Calculations on La5YBi2Te4 (space group C2) with PBEsol yield a longitudinal wave speed c_L in a polycrystal of 3.657 km/s, a transverse acoustic velocity v_T in polycrystalline form of 1.966 km/s and a Θ_D (elastic) of 204.3 K. Calculations on Cd substituting for Zn in Cu4Zn3 (space group R-3) (1 in 12) with BEEF-vdW (remark: doubtful: it includes the strain energy of another functional's geometry) yield a ΔE_sub of 0.46 eV. Calculations on Ca6 O4 S4 V1 (space group I4/mmm, #139) with PBEsol yield a DOS near E_F (about ±0.4 eV) of 0.204 states/eV per atom, a spin polarization around the Fermi energy of 99.06 % and a maximum local spin moment of 0.841 μ_B. Calculations on a Sn dopant on a Ga site (site 3 of 3) in Ga3 La1 (space group C2/m, #12) (1 in 24) with PBEsol yield a ΔE_sub of 0.57 eV. With r2SCAN, we obtain for the (11-20) surface of δ-Pd2Al3 (space group P-3m1) (8.4 Å film) (remark: doubtful: the k-mesh, or the interpolation on it, may be too coarse) a DOS near E_F (about ±0.2 eV) of 0.362 states/eV per atom. With TM, we obtain for the (110) facet of lead diselenide (space group Pa-3, #205) (5.1 Å film) an electron affinity χ of 3.48 eV. Calculations on the (010) surface of Ca2PdAu (space group P21/m) (4.5 Å film) with MS0 (remark: doubtful: it includes the strain energy of another functional's geometry) yield an E_surf of 0.88 J/m². With rev-vdW-DF2, we obtain for Cu substituting for Mg in Sr2MgZn (space group R3m) (1 in 7) a DOS near E_F (about ±0.4 eV) of 0.887 states/eV per atom. Calculations on Ni3 Sb1 (space group I4/mmm, #139) with PBEsol yield an elastic stiffness c33 of 274.8 GPa, an elastic stiffness c44 of 88.42 GPa, a ν_H of 0.315, a longitudinal wave speed c_L in a polycrystal of 5.484 km/s, a transverse acoustic velocity v_T in polycrystalline form of 2.848 km/s and a Θ_D (elastic) of 409.4 K. Calculations on the (11-20) surface of HgGeSe (space group P3m1) (7.9 Å film) with WC yield a theoretical band gap of 0.70 eV. Calculations on a Cd dopant on a vanadium site in calcium metavanadate (space group C2/m, #12) (1 in 6) with LC-ωPBE (remark: doubtful) yield a theoretical maximum gap around the Fermi energy of 4.790 eV. Calculations on Ba1 O6 Sr2 Zn3 (space group C2, #5) with r2SCAN yield a formation energy of -2.28 eV per atom. Calculations on a (110)-oriented film of Ag1 Fe1 Zr4 (about 9 Å thick) with BEEF-vdW yield a theoretical band gap of 0.00 eV. With r2SCAN, we obtain for the (11-20) surface of SrIrZnSn (space group R3m) (4.4 Å film) an average nearest-neighbor distance of 2.658 angstrom, a separation of the film's two opposite outermost atomic planes of 2.833 angstrom and a smallest interatomic separation of 2.422 angstrom. With LDA, we obtain for the (100) facet of Mn1 Ni1 P1 (space group P4/nmm, #129) (8.4 Å film) (remark: doubtful: it includes the strain energy of another functional's geometry) an E_surf of 1.71 J/m². Calculations on a neutral vacancy on the Sc sublattice in Sc1 Si1 Zr1 (space group P4/nmm, #129) (24-atom cell, from the pure elements) with r2SCAN yield a formation energy E_f of 3.78 eV. With r2SCAN, we obtain for the (110) facet of Ac1 Cl1 S1 (space group F-43m, #216) (12.3 Å film) an E_surf of 0.51 J/m². Calculations on a Hf dopant on a Ca site (7-fold site) in calcium digermanide (space group P-3m1, #164) (1 in 12) with HSE06 yield a ΔE_sub of 2.22 eV. Calculations on the (11-20) facet of C2 Sc4 Se1 Sn1 (space group P-6m2, #187) (3.4 Å film) with r2SCAN yield a workfunction of 3.36 eV. With r2SCAN, we obtain for the (110) facet of Co4 Ta1 Ti5 (space group P4/mmm, #123) (4.2 Å film) (remark: doubtful) a workfunction of 4.16 eV. Calculations on Ba1 Ga1 Sb3 Sn1 (space group P2_1/m, #11) with PET-OMAD-S (machine-learned potential) (remark: doubtful: it relaxed to a cell whose proportions differ from the given one's by over 8%; without LO-TO splitting) yield a highest phonon wavenumber at q = 0 (without LO–TO splitting) of 180 cm^-1. Calculations on Al3 Fe2 Si1 (space group Fd-3m, #227) with optB86b-vdW (remark: doubtful: it includes the strain energy of another functional's geometry) yield a formation energy of -0.42 eV per atom. Calculations on YS2 (space group C2/m) with r2SCAN yield a lattice parameter along the a axis of 8.835 angstrom, a b-axis lattice constant of 4.282 angstrom and a unit cell dimension c of 7.324 angstrom. With r2SCAN, we obtain for the (010) surface of InGaAlSb3 (space group Amm2) (8.7 Å film) a workfunction of 4.47 eV. Calculations on an In dopant on a Pd site in Ba1 Ga6 Pd1 (space group P4/mmm, #123) (1 in 4) with rev-vdW-DF2 yield a DOS near E_F (about ±0.4 eV) of 0.314 states/eV per atom. Calculations on the (100) facet of C5 Ta2 W1 Zr2 (space group C2/m, #12) (18.4 Å film) with PBEsol yield an E_surf of 3.51 J/m². With PBEsol, we obtain for the (100) facet of Br2 Cl4 Cs2 Ir1 (space group I4/mmm, #139) (14.8 Å film) a magnetic moment of 0.11 Bohr magnetons per atom. With r²SCAN+SOC, we obtain for the (110) facet of Ir4 Ru1 Y5 (space group P4/mmm, #123) (7.2 Å film) a workfunction of 3.86 eV. Calculations on Co1 Mn8 (space group I4/mmm, #139) with MEAM (force field) (remark: not the ground state) yield a modulus of rigidity (Hill average) of 42.07 GPa, a Hill-averaged Young's modulus of 115.0 GPa, an elastic stiffness c11 of 212.3 GPa, an elastic stiffness c12 of 88.90 GPa, an elastic stiffness c13 of 128.9 GPa and an elastic stiffness c33 of 172.7 GPa. With PBEsol+D3(BJ), we obtain for the (001) surface of Au2Ga5 (space group C2/c) (9.8 Å film) (remark: doubtful: it includes the strain energy of another functional's geometry) an E_surf of 1.22 J/m². Calculations on the (100) facet of In1 Pd7 (space group I4/mmm, #139) (5.9 Å film) with PBEsol yield an E_surf of 1.81 J/m². Calculations on a neutral B-on-P antisite (site 2 of 6) in Al1 B1 Ga1 P3 (space group P3m1, #156) (48-atom cell) with HSE06 yield a theoretical maximum gap around the Fermi energy of 0.232 eV and a theoretical E_gap (HOMO-LUMO) of 0.232 eV.